Formula	Symmetry	Method	Formation energy [eV per atom]	expt.
Os2P2Sr	No. 139	r2SCAN	-0.76	-
InYbZn	No. 194	r2SCAN	-0.48	-
Ag2AlF7Zn	No. 74	r2SCAN	-2.56	-
O32TaTi15	No. 115	r2SCAN+U	-3.29	-
thallium(I) oxide (Tl2O)	No. 166	r2SCAN+rVV10	-0.68	formation enthalpy = -178.7 kJ/mol, or -0.6174 eV/atom (298 K)
lanthanum niobate (LaNbO4)	No. 13	r2SCAN	-3.42	-
L12 TaIr3	Pm-3m	r2SCAN	-0.75	-
HgMg2Se5Zn2	No. 119	r2SCAN+rVV10	-0.94	-
Br4Li2Mn	No. 65	r2SCAN+U	-1.54	-
CuMg2F6	P42/mnm	r2SCAN	-3.14	-
MnMoO6Sr2	No. 87	r2SCAN+U	-2.63	-
Ba2F18Ni7	No. 2	r2SCAN+U	-2.75	-